Simulation summary

Ni3Cs2S4 (Fddd) by r²SCAN => formation energy per atom -0.9 eV/atom
Ag2BaAs4 (I4/mmm) by r²SCAN+rVV10 => formation energy per atom -0.3 eV/atom